Simulation summary

crystal	space group	case	theory	remark	result
WTa	-	thin (100)-oriented layer, t ≈ 10 Å, outermost Ta atoms replaced with Ti	PBEsol	-	average DOS within approximately ±0.2 eV of the Fermi level 1.224 states/eV per atom
hexagonal MoAs	No. 194	(11-20)-oriented surface, 8.3 Å thick film	LDA	-	average DOS within approximately ±0.2 eV of the Fermi level 0.666 states/eV per atom
rhombohedral CSi3	No. 160	(11-20)-oriented surface, 4.9 Å thick film	PBEsol	-	average DOS within approximately ±0.2 eV of the Fermi level 0.358 states/eV per atom
trigonal B2S2Te	No. 164	two-dimensional crystal, 1L	LDA	doubtful: differences from other cells or methods may come from unequal k-meshes, smearings or other settings	average DOS within approximately ±0.2 eV of the Fermi level 0.285 states/eV per atom
Ti2Cu	I4/mmm	(001) surface, 5.3 Å film	r2SCAN	-	average DOS within approximately ±0.2 eV of the Fermi level 2.572 states/eV per atom
hexagonal Ag3As	No. 194	(0001)-oriented surface, 9.6 Å thick film	PBE	-	average DOS within approximately ±0.2 eV of the Fermi level 0.477 states/eV per atom
monoclinic ZrHfSe2Te2	No. 12	-	rVV10	-	average DOS within approximately ±0.2 eV of the Fermi level 0.195 states/eV per atom
α-CrSr2O4	-	-	PBE	-	average DOS within approximately ±0.2 eV of the Fermi level 0.399 states/eV per atom; DOS spin polarization near E_F 98.42 %; largest atomic spin magnetic moment 1.852 Bohr magnetons
tetragonal PdPtSi	No. 119	(100)-oriented surface, 12.1 Å thick film	LDA	-	average DOS within approximately ±0.2 eV of the Fermi level 0.320 states/eV per atom
fluorite-type CuAl2	-	(110)-oriented surface, 8.1 Å thick film	PBEsol	doubtful	average DOS within approximately ±0.2 eV of the Fermi level 0.533 states/eV per atom
L12 Co3Ta	No. 221	(111)-oriented surface, 6.2 Å thick film	LDA	-	average DOS within approximately ±0.2 eV of the Fermi level 1.827 states/eV per atom
tetragonal Co3Ru2Si5	No. 123	-	PBEsol	-	average DOS within approximately ±0.2 eV of the Fermi level 0.500 states/eV per atom
L10 NiFe	P4/mmm	(110) surface, 7.0 Å film	PBEsol	-	average DOS within approximately ±0.2 eV of the Fermi level 1.068 states/eV per atom; largest atomic spin magnetic moment 2.882 Bohr magnetons
monoclinic CoGe	-	-	PBE	-	average DOS within approximately ±0.2 eV of the Fermi level 0.575 states/eV per atom
orthorhombic W3GeSi5	No. 42	-	r2SCAN	doubtful	average DOS within approximately ±0.2 eV of the Fermi level 0.079 states/eV per atom
hcp Fe	-	(11-20)-oriented surface, 7.3 Å thick film	PW91	doubtful	average DOS within approximately ±0.2 eV of the Fermi level 2.181 states/eV per atom